{"compound": "Pd8AgGa2", "space_group": "C2/m", "system": "(110) surface, 3.8 Å film", "method": "HSE", "remark": "doubtful: it includes the strain energy of another functional's geometry", "E_surf [J/m^2]": 1.4}
{"compound": "SiV7", "space_group": "I4/mmm, #139", "system": "(100) face, film 8.4 angstroms in thickness", "method": "HSE", "remark": "doubtful: it includes the strain energy of another functional's geometry", "E_surf [J/m^2]": 2.7}
{"compound": "MgTaRh2", "space_group": "I4/mmm", "system": "(100) surface, 8.4 Å film", "method": "HISS", "remark": "doubtful: it includes the strain energy of another functional's geometry", "E_surf [J/m^2]": 2.3}
{"compound": "FrI2K", "space_group": "R-3m, #166", "system": "(11-20) face, film 13.0 angstroms in thickness", "method": "HSE", "E_surf [J/m^2]": 0.1}
{"compound": "MoNb4Ta4", "space_group": "I4/mmm, #139", "system": "(110) face, film 13.8 angstroms in thickness", "method": "HSE12", "remark": "doubtful: it includes the strain energy of another functional's geometry", "E_surf [J/m^2]": 2.5}
{"compound": "Al5PdRh4", "space_group": "P4/mmm, #123", "system": "(110) face, film 6.3 angstroms in thickness", "method": "rev-vdW-DF2", "remark": "doubtful: it includes the strain energy of another functional's geometry", "E_surf [J/m^2]": 2.0}
{"compound": "Mg3PtGa3Ge2", "space_group": "P-62m", "system": "(10-10) surface, 17.5 Å film", "method": "GGA-PBEsol", "E_surf [J/m^2]": 0.9}
{"compound": "AuCu3", "space_group": "I4/mmm, #139", "system": "(100) face, film 7.4 angstroms in thickness", "method": "HSE", "remark": "doubtful: it includes the strain energy of another functional's geometry", "E_surf [J/m^2]": 1.3}
{"compound": "B2 FK", "system": "(110) face, film 6.7 angstroms in thickness", "method": "WC", "E_surf [J/m^2]": 0.4}
{"compound": "Ni2Sn3", "space_group": "R-3c, #167", "system": "(0001) face, film 10.9 angstroms in thickness", "method": "HSEsol", "remark": "doubtful: it includes the strain energy of another functional's geometry", "E_surf [J/m^2]": 1.6}
{"compound": "MgSSe3Zn3", "space_group": "P3m1, #156", "system": "(11-20) face, film 6.0 angstroms in thickness", "method": "PET-MAD-S 1.6 (machine-learned potential)", "E_surf [J/m^2]": 0.4}
{"compound": "AgCl3Mg", "space_group": "P-31m, #162", "system": "(10-10) face, film 11.4 angstroms in thickness", "method": "r²SCAN", "E_surf [J/m^2]": 0.2}
{"compound": "Ca3LaMg4", "space_group": "P4/mmm, #123", "system": "(110) face, film 5.5 angstroms in thickness", "method": "r²SCAN", "E_surf [J/m^2]": 0.6}
{"compound": "ordered Hf0.5Zr1.5Pd", "space_group": "P4mm, #99", "system": "(110) face, film 9.3 angstroms in thickness", "method": "PET-MAD-S 1.6 (machine-learned potential)", "E_surf [J/m^2]": 1.9}
{"compound": "AgCuInMg", "space_group": "F-43m, #216", "system": "(110) face, film 6.9 angstroms in thickness", "method": "r²SCAN", "remark": "doubtful: the cells may differ in a second way, such as a distortion that only some of them made, so their differences needn't come from the stated change", "E_surf [J/m^2]": 0.8}
{"compound": "In2S", "space_group": "P31m, #157", "system": "(10-10) face, film 11.4 angstroms in thickness", "method": "r²SCAN", "E_surf [J/m^2]": 0.3}
{"compound": "CGaHf2", "space_group": "P6_3/mmc, #194", "system": "(11-20) face, film 8.1 angstroms in thickness", "method": "r2SCAN+SOC", "remark": "doubtful: it includes the strain energy of another functional's geometry", "E_surf [J/m^2]": 2.4}
{"compound": "SrCu3Ge2", "space_group": "C2/m", "system": "(110) surface, 7.8 Å film", "method": "WC", "remark": "doubtful: it includes the strain energy of another functional's geometry", "E_surf [J/m^2]": 1.3}
{"compound": "FeNi5", "space_group": "Pmmm, #47", "system": "(110) face, film 8.0 angstroms in thickness", "method": "GGA-PBEsol", "E_surf [J/m^2]": 2.3}
{"compound": "In5Pt", "space_group": "P2_1/m, #11", "system": "(100) face, film 8.3 angstroms in thickness", "method": "r²SCAN", "E_surf [J/m^2]": 0.6}
{"compound": "Ca3Si4Zn2", "space_group": "C2/m, #12", "system": "(110) face, film 7.7 angstroms in thickness", "method": "PET-OMat-S (machine-learned potential)", "E_surf [J/m^2]": 0.9}
{"compound": "NTi3", "space_group": "R-3c, #167", "system": "(10-10) face, film 4.4 angstroms in thickness", "method": "PET-MAD-S 1.6 (machine-learned potential)", "E_surf [J/m^2]": 2.6}
{"compound": "Ga2PdSc3", "space_group": "P4/mmm, #123", "system": "(101) face, film 12.6 angstroms in thickness", "method": "PET-MAD-S 1.6 (machine-learned potential)", "E_surf [J/m^2]": 1.4}
{"compound": "La2ZnIn", "space_group": "P4/mmm", "system": "(110) surface, 10.6 Å film", "method": "HSE12", "remark": "doubtful: it includes the strain energy of another functional's geometry", "E_surf [J/m^2]": 0.8}